Computed values

HSEsol gives the (11-20) surface of rhombohedral ordered Sc0.75Al0.25N in R-3m, no. 166 (d_slab = 7.8 Å) (remark: doubtful: the step to a band edge, which was taken from another method's bands, may not hold here) an ionization potential of 3.92 eV.